Computed values

RuAl6 (No. 63), inner-shell 2p3/2 electrons of Al atoms; hybrid DFT (HSE06); binding energy from the Fermi level: 73.09 eV
Rh2As (No. 225), inner-shell 3d electrons of As atoms, reference: arsenic, in space group 166; DFT (r2SCAN); binding energy from the Fermi level: 41.29 eV; binding energy shift: -0.41 eV; initial state part of the shift: -0.30 eV; screening part of the shift: -0.11 eV